Mn5Co (space group P-62m), +3% shear strain between [0001] and [11-20]
functional: DFT-PBEsol
near-Fermi-level density of states (DOS, window half-width ≈ 0.2 eV): 1.247 states/eV per atom
strain energy Es: 4.560 meV per atom
shear stress: 4.660 GPa

Ni3Sn-type InNi3, 16 GPa
functional: BLYP
near-Fermi-level density of states (DOS, window half-width ≈ 0.2 eV): 1.071 states/eV per atom
electron spin polarization in an energy window around EF: -36.31 %
largest on-site spin moment: 0.150 μ_B

Pd2V5 (space group I4/mmm)
functional: DFT-PBEsol
near-Fermi-level density of states (DOS, window half-width ≈ 0.2 eV): 1.000 states/eV per atom

GaMg2NiO6 (space group R3)
functional: DFT (r2SCAN)
near-Fermi-level density of states (DOS, window half-width ≈ 0.2 eV): 0.495 states/eV per atom
electron spin polarization in an energy window around EF: -96.51 %
largest on-site spin moment: 0.169 μ_B

AuBaGaZn2 (space group I4mm)
functional: hybrid DFT (HSE06)
near-Fermi-level density of states (DOS, window half-width ≈ 0.2 eV): 0.486 states/eV per atom
elastic constant C11: 99.06 GPa
elastic constant C12: 15.32 GPa
elastic constant C13: 46.37 GPa
elastic constant C33: 74.00 GPa
elastic constant C44: 24.88 GPa

PtCo4Pd (space group P3m1), on the lattice of FeCo4Pd
functional: DFT (r2SCAN)
near-Fermi-level density of states (DOS, window half-width ≈ 0.2 eV): 0.645 states/eV per atom
electron spin polarization in an energy window around EF: -55.54 %
largest on-site spin moment: 1.965 μ_B

BiTeSe3 (space group P21/m), at 1.5 GPa
functional: BEEF-vdW
near-Fermi-level density of states (DOS, window half-width ≈ 0.2 eV): 0.380 states/eV per atom

IrSe2Zr6 (space group P-62m)
functional: DFT (r2SCAN)
remark: doubtful: the k-mesh, or the interpolation on it, may be too coarse
near-Fermi-level density of states (DOS, window half-width ≈ 0.2 eV): 0.503 states/eV per atom

Co4PdPt3 (space group P4mm)
functional: DFT-PBEsol
near-Fermi-level density of states (DOS, window half-width ≈ 0.2 eV): 0.981 states/eV per atom
electron spin polarization in an energy window around EF: -56.56 %
largest on-site spin moment: 1.879 μ_B
orbital part of the moment on the most strongly magnetic element: 0.071 μ_B
GH: 115.4 GPa
aggregate Young's modulus Y (VRH): 299.2 GPa

RuSiZr (space group P-62m), +3.6% [1-100]/[0001] shear strain
functional: SCAN
near-Fermi-level density of states (DOS, window half-width ≈ 0.2 eV): 0.420 states/eV per atom
strain energy Es: 8.286 meV per atom
shear stress: 4.706 GPa

BaLuCuFeO5 (space group P4mm), +0.75% uniaxial strain along [110]
functional: DFT (r2SCAN)
remark: not the ground state
near-Fermi-level density of states (DOS, window half-width ≈ 0.2 eV): 0.112 states/eV per atom
electron spin polarization in an energy window around EF: 32.17 %
largest on-site spin moment: 3.989 μ_B
strain energy Es: 0.548 meV per atom
uniaxial stress (+ tensile, − compressive): 2.132 GPa

As2MoTi (space group Pmc21)
functional: DFT (r2SCAN)
near-Fermi-level density of states (DOS, window half-width ≈ 0.2 eV): 0.406 states/eV per atom

Mn2Sn2Y (space group I4/mmm)
functional: v2-sregTM
remark: not the ground state
near-Fermi-level density of states (DOS, window half-width ≈ 0.2 eV): 0.789 states/eV per atom
electron spin polarization in an energy window around EF: -54.96 %
largest on-site spin moment: 3.650 μ_B

Rh5Sn3 (space group Cmmm)
functional: WC
near-Fermi-level density of states (DOS, window half-width ≈ 0.2 eV): 0.564 states/eV per atom

CoCu2Al4 (space group C2/m), +3% biaxial strain in the (001) plane
functional: DFT-PBEsol
near-Fermi-level density of states (DOS, window half-width ≈ 0.2 eV): 0.532 states/eV per atom
strain energy Es: 10.20 meV per atom
average in-plane normal stress (+ tensile, − compressive): 2.919 GPa

CoFe4Ge2Ir (space group P-4m2)
functional: OFR2
near-Fermi-level density of states (DOS, window half-width ≈ 0.2 eV): 0.375 states/eV per atom
electron spin polarization in an energy window around EF: 30.63 %
largest on-site spin moment: 2.757 μ_B

AuRuSc2 (space group Fm-3m), fixed Sc2RuPd cell
functional: DFT (LDA)
near-Fermi-level density of states (DOS, window half-width ≈ 0.2 eV): 0.563 states/eV per atom
avg. Fermi velocity vF: 5.792 10⁵ m/s

CTi (space group P-6m2), fixed WC cell
functional: DFT-PBEsol
near-Fermi-level density of states (DOS, window half-width ≈ 0.2 eV): 0.222 states/eV per atom
avg. Fermi velocity vF: 2.805 10⁵ m/s
elastic constant C13: 129.0 GPa
elastic constant C33: 531.2 GPa
elastic constant C44: -60.01 GPa

Ag2AlCu2 (space group Imm2)
functional: AM05
near-Fermi-level density of states (DOS, window half-width ≈ 0.2 eV): 0.271 states/eV per atom

Co3W (space group Pm-3n), ferromagnetic
functional: DFT (r2SCAN)
near-Fermi-level density of states (DOS, window half-width ≈ 0.2 eV): 0.721 states/eV per atom
electron spin polarization in an energy window around EF: -87.49 %
largest on-site spin moment: 1.165 μ_B

Fe2Si (space group P-3m1)
functional: DFT-PBEsol
near-Fermi-level density of states (DOS, window half-width ≈ 0.2 eV): 0.584 states/eV per atom
electron spin polarization in an energy window around EF: 52.52 %
largest on-site spin moment: 2.520 μ_B
magnetocrystalline anisotropy energy E_MCA (positive favors an easy axis): -0.040 meV per atom
MAE per unit volume (positive for easy-axis anisotropy): -0.623 MJ/m³
orbital part of the moment on the most strongly magnetic element: 0.015 μ_B

AgAu6In2 (space group C2/m)
functional: BEEF-vdW
near-Fermi-level density of states (DOS, window half-width ≈ 0.2 eV): 0.272 states/eV per atom

CCu3S4 (space group I-42m), uniaxially strained by +1% along [001], zero transverse strain
functional: r2SCAN-L
remark: doubtful: the average over energy may be far from the value at the Fermi level itself, and can even change the other way
near-Fermi-level density of states (DOS, window half-width ≈ 0.2 eV): 0.655 states/eV per atom

C2Cd2HfV3 (space group P3m1)
functional: DFT (LDA)
remark: doubtful: the average over energy may be far from the value at the Fermi level itself, and can even change the other way
near-Fermi-level density of states (DOS, window half-width ≈ 0.2 eV): 0.672 states/eV per atom